[r2SCAN+rVV10] CHF₃ on the clean, siloxane-closed (0001) surface of α-quartz SiO₂, undissociated, 0.70 molecules/nm²: shortest nonbonded distance from adsorbate H to surface O = 2.51 Å, largest change in C-F bond length on adsorption = 0.005 Å, largest change in C-H bond length on adsorption = -0.003 Å